With r2SCAN meta-GGA, we obtain for Mg$_{8}$PtIn$_{5}$ (I-4m2) a free-carrier plasma frequency of 4.21 eV, an rms band velocity at the Fermi level of 6.56 ×10⁵ m/s, a ρλ of 20.0 ×10⁻¹⁶ Ω m², a minimum plasma frequency of 4.20 eV, a highest plasma frequency ω$_{p}$ in any direction of 4.25 eV and a resistivity–mean free path product along the best axis of 19.4 ×10⁻¹⁶ Ω m². Calculations on Hf$_{2}$GaSb$_{3}$ (P-4m2) with r2SCAN meta-GGA yield a free-carrier plasma frequency of 4.10 eV, an rms band velocity at the Fermi level of 6.57 ×10⁵ m/s, a ρλ of 20.8 ×10⁻¹⁶ Ω m², a minimum plasma frequency of 2.15 eV, a highest plasma frequency ω$_{p}$ in any direction of 4.78 eV and a resistivity–mean free path product along the best axis of 15.3 ×10⁻¹⁶ Ω m². Calculations on Ba$_{2}$EuUO$_{6}$ (P2$_{1}$/c) with r2SCAN meta-GGA yield a free-carrier plasma frequency of 0.19 eV, an rms band velocity at the Fermi level of 0.12 ×10⁵ m/s, a ρλ of 203 ×10⁻¹⁶ Ω m², a minimum plasma frequency of 0.11 eV, a highest plasma frequency ω$_{p}$ in any direction of 0.22 eV and a resistivity–mean free path product along the best axis of 157 ×10⁻¹⁶ Ω m². Calculations on Sc13Zr3 (Amm2) with r2SCAN meta-GGA yield a free-carrier plasma frequency of 1.81 eV, an rms band velocity at the Fermi level of 1.98 ×10⁵ m/s, a ρλ of 32.4 ×10⁻¹⁶ Ω m², a minimum plasma frequency of 1.56 eV, a highest plasma frequency ω$_{p}$ in any direction of 2.07 eV and a resistivity–mean free path product along the best axis of 25.0 ×10⁻¹⁶ Ω m². With r²SCAN+rVV10, we obtain for La$_{6}$CoPt$_{2}$Br$_{3}$ (C2/m) a free-carrier plasma frequency of 2.16 eV, an rms band velocity at the Fermi level of 2.79 ×10⁵ m/s, a ρλ of 31.9 ×10⁻¹⁶ Ω m², a minimum plasma frequency of 0.91 eV, a highest plasma frequency ω$_{p}$ in any direction of 2.59 eV and a resistivity–mean free path product along the best axis of 22.4 ×10⁻¹⁶ Ω m². Calculations on SrCaAu$_{4}$Sn$_{2}$ (R-3m) with r2SCAN meta-GGA yield a free-carrier plasma frequency of 4.85 eV, an rms band velocity at the Fermi level of 7.63 ×10⁵ m/s, a ρλ of 16.7 ×10⁻¹⁶ Ω m², a minimum plasma frequency of 4.13 eV, a highest plasma frequency ω$_{p}$ in any direction of 5.17 eV and a resistivity–mean free path product along the best axis of 14.8 ×10⁻¹⁶ Ω m². Calculations on Ca2Zn2Al (Immm) with r2SCAN meta-GGA yield a free-carrier plasma frequency of 4.55 eV, an rms band velocity at the Fermi level of 6.70 ×10⁵ m/s, a ρλ of 16.8 ×10⁻¹⁶ Ω m², a minimum plasma frequency of 3.72 eV, a highest plasma frequency ω$_{p}$ in any direction of 5.07 eV and a resistivity–mean free path product along the best axis of 14.1 ×10⁻¹⁶ Ω m². With r2SCAN meta-GGA, we obtain for LaAg$_{3}$ (Cmcm) a free-carrier plasma frequency of 4.01 eV, an rms band velocity at the Fermi level of 5.41 ×10⁵ m/s, a ρλ of 17.5 ×10⁻¹⁶ Ω m², a minimum plasma frequency of 2.70 eV, a highest plasma frequency ω$_{p}$ in any direction of 4.55 eV and a resistivity–mean free path product along the best axis of 13.9 ×10⁻¹⁶ Ω m². With r2SCAN meta-GGA, we obtain for MnPt$_{5}$Zn$_{4}$ (P4/mmm) a free-carrier plasma frequency of 4.66 eV, an rms band velocity at the Fermi level of 7.06 ×10⁵ m/s, a ρλ of 16.9 ×10⁻¹⁶ Ω m², a minimum plasma frequency of 4.55 eV, a highest plasma frequency ω$_{p}$ in any direction of 4.71 eV and a resistivity–mean free path product along the best axis of 16.6 ×10⁻¹⁶ Ω m². Calculations on MgTi$_{2}$Ir$_{3}$ (P4/mmm) with r2SCAN meta-GGA yield a free-carrier plasma frequency of 4.70 eV, an rms band velocity at the Fermi level of 4.85 ×10⁵ m/s, a ρλ of 12.3 ×10⁻¹⁶ Ω m², a minimum plasma frequency of 3.57 eV, a highest plasma frequency ω$_{p}$ in any direction of 6.38 eV and a resistivity–mean free path product along the best axis of 6.45 ×10⁻¹⁶ Ω m². With r2SCAN meta-GGA, we obtain for La2Pt4CuSn3 (P-4m2) a free-carrier plasma frequency of 4.01 eV, an rms band velocity at the Fermi level of 5.35 ×10⁵ m/s, a ρλ of 17.6 ×10⁻¹⁶ Ω m², a minimum plasma frequency of 2.53 eV, a highest plasma frequency ω$_{p}$ in any direction of 4.57 eV and a resistivity–mean free path product along the best axis of 13.6 ×10⁻¹⁶ Ω m². Calculations on ZrNbMo$_{2}$ (P4/mmm) with r2SCAN meta-GGA yield a free-carrier plasma frequency of 7.37 eV, an rms band velocity at the Fermi level of 5.84 ×10⁵ m/s, a ρλ of 5.91 ×10⁻¹⁶ Ω m², a minimum plasma frequency of 7.29 eV, a highest plasma frequency ω$_{p}$ in any direction of 7.42 eV and a resistivity–mean free path product along the best axis of 5.87 ×10⁻¹⁶ Ω m². With r2SCAN meta-GGA, we obtain for CaYPtCu (Amm2) a free-carrier plasma frequency of 4.04 eV, an rms band velocity at the Fermi level of 4.45 ×10⁵ m/s, a ρλ of 15.1 ×10⁻¹⁶ Ω m², a minimum plasma frequency of 3.30 eV, a highest plasma frequency ω$_{p}$ in any direction of 4.62 eV and a resistivity–mean free path product along the best axis of 13.2 ×10⁻¹⁶ Ω m². With r2SCAN meta-GGA, we obtain for HfTi$_{4}$Se$_{8}$ (R-3m) a free-carrier plasma frequency of 2.18 eV, an rms band velocity at the Fermi level of 3.07 ×10⁵ m/s, a ρλ of 35.8 ×10⁻¹⁶ Ω m², a minimum plasma frequency of 1.55 eV, a highest plasma frequency ω$_{p}$ in any direction of 2.43 eV and a resistivity–mean free path product along the best axis of 29.2 ×10⁻¹⁶ Ω m². Calculations on BaZn$_{2}$ (C2/m) with r2SCAN meta-GGA yield a free-carrier plasma frequency of 2.63 eV, an rms band velocity at the Fermi level of 4.16 ×10⁵ m/s, a ρλ of 32.9 ×10⁻¹⁶ Ω m², a minimum plasma frequency of 2.09 eV, a highest plasma frequency ω$_{p}$ in any direction of 3.26 eV and a resistivity–mean free path product along the best axis of 24.4 ×10⁻¹⁶ Ω m². With r2SCAN meta-GGA, we obtain for TbS$_{2}$ (P4/nmm) a free-carrier plasma frequency of 5.42 eV, an rms band velocity at the Fermi level of 12.8 ×10⁵ m/s, a ρλ of 21.5 ×10⁻¹⁶ Ω m², a minimum plasma frequency of 0.21 eV, a highest plasma frequency ω$_{p}$ in any direction of 6.63 eV and a resistivity–mean free path product along the best axis of 14.3 ×10⁻¹⁶ Ω m². Calculations on TiMo$_{3}$Fe$_{8}$ (P3m1) with r2SCAN meta-GGA yield a free-carrier plasma frequency of 2.39 eV, an rms band velocity at the Fermi level of 2.01 ×10⁵ m/s, a ρλ of 19.5 ×10⁻¹⁶ Ω m², a minimum plasma frequency of 2.39 eV, a highest plasma frequency ω$_{p}$ in any direction of 2.40 eV and a resistivity–mean free path product along the best axis of 19.1 ×10⁻¹⁶ Ω m². Calculations on Co4ZnGa5 (P4/mmm) with r2SCAN meta-GGA yield a free-carrier plasma frequency of 3.80 eV, an rms band velocity at the Fermi level of 5.05 ×10⁵ m/s, a ρλ of 18.0 ×10⁻¹⁶ Ω m², a minimum plasma frequency of 2.13 eV, a highest plasma frequency ω$_{p}$ in any direction of 4.40 eV and a resistivity–mean free path product along the best axis of 13.7 ×10⁻¹⁶ Ω m². Calculations on PtRh2Te2 (Ibam) with r2SCAN meta-GGA yield a free-carrier plasma frequency of 2.86 eV, an rms band velocity at the Fermi level of 4.40 ×10⁵ m/s, a ρλ of 28.7 ×10⁻¹⁶ Ω m², a minimum plasma frequency of 2.63 eV, a highest plasma frequency ω$_{p}$ in any direction of 3.01 eV and a resistivity–mean free path product along the best axis of 24.8 ×10⁻¹⁶ Ω m². Calculations on Ti$_{5}$Fe$_{7}$ (P-3m1) with r2SCAN meta-GGA yield a free-carrier plasma frequency of 2.93 eV, an rms band velocity at the Fermi level of 2.74 ×10⁵ m/s, a ρλ of 17.0 ×10⁻¹⁶ Ω m², a minimum plasma frequency of 2.68 eV, a highest plasma frequency ω$_{p}$ in any direction of 3.04 eV and a resistivity–mean free path product along the best axis of 16.8 ×10⁻¹⁶ Ω m². Calculations on NbVPd$_{2}$ (P4/mmm) with r2SCAN meta-GGA yield a free-carrier plasma frequency of 4.12 eV, an rms band velocity at the Fermi level of 3.65 ×10⁵ m/s, a ρλ of 12.2 ×10⁻¹⁶ Ω m², a minimum plasma frequency of 3.49 eV, a highest plasma frequency ω$_{p}$ in any direction of 4.40 eV and a resistivity–mean free path product along the best axis of 11.2 ×10⁻¹⁶ Ω m². Calculations on Cu6Zn3Ge (P21/m) with r2SCAN meta-GGA yield a free-carrier plasma frequency of 6.25 eV, an rms band velocity at the Fermi level of 8.80 ×10⁵ m/s, a ρλ of 11.8 ×10⁻¹⁶ Ω m², a minimum plasma frequency of 6.00 eV, a highest plasma frequency ω$_{p}$ in any direction of 6.55 eV and a resistivity–mean free path product along the best axis of 11.0 ×10⁻¹⁶ Ω m². Calculations on Ni2Pt (Pnma) with r2SCAN meta-GGA yield a free-carrier plasma frequency of 5.15 eV, an rms band velocity at the Fermi level of 3.28 ×10⁵ m/s, a ρλ of 8.51 ×10⁻¹⁶ Ω m², a minimum plasma frequency of 4.69 eV, a highest plasma frequency ω$_{p}$ in any direction of 5.64 eV and a resistivity–mean free path product along the best axis of 7.18 ×10⁻¹⁶ Ω m². With r²SCAN+rVV10, we obtain for La4AuSeS2 (P2/m) a free-carrier plasma frequency of 2.71 eV, an rms band velocity at the Fermi level of 3.01 ×10⁵ m/s, a ρλ of 22.6 ×10⁻¹⁶ Ω m², a minimum plasma frequency of 2.40 eV, a highest plasma frequency ω$_{p}$ in any direction of 3.21 eV and a resistivity–mean free path product along the best axis of 17.1 ×10⁻¹⁶ Ω m².